compound & space group & case & theory & result \\
\hline
Fe3NiB4 & Imm2 & - & LDA & net magnetic moment 0.4 μB per atom \\
SiCO4 & No. 20 & neutral oxygen vacancy (site 2 of 2), 24-atom host supercell, chemical potentials taken from the elemental phases & SevenNet-0 (machine-learned potential) & formation energy 4.3 eV \\